Calculated properties

Ba4Zr2SnPbO12 (space group I4/mmm), +3.38% shear strain between [110] and [001]
functional: PBEsol
energy relative to the unstrained structure: 4.168 meV per atom
tangential stress: 2.690 GPa

MoTaP2Cl2 (space group P-6m2, no. 187)
functional: PBE+D3(BJ)
enthalpy of formation: -0.44 eV per atom